DFT results

ZrRuAuZn (space group Pmmm) by rev-vdW-DF2 => average volume per atom 16.3 Å³/atom
orthorhombic AlV2 (space group Cmcm, #63), at 6 GPa by HSE06 => average volume per atom 13.2 Å³/atom
La4Al3PtGe4 (space group C2) by BEEF-vdW => average volume per atom 23.9 Å³/atom
tetragonal Sr2Ba2As2O (space group I4/mmm, #139) by r2SCAN => average volume per atom 29.7 Å³/atom
rhombohedral Ga2PSb (space group R3m, #160), under biaxial strain of -1.2% in the (0001) plane by r2SCAN+rVV10 => average volume per atom 23.7 Å³/atom
monoclinic AlGaInSb3 (space group Cm, #8) by r2SCAN => average volume per atom 31.1 Å³/atom
trigonal In2Ag3 (space group P-3m1, #164) by r2SCAN => average volume per atom 21.1 Å³/atom
rhombohedral RuLiSb2O6 (space group R3, #146) by rVV10 => average volume per atom 12.6 Å³/atom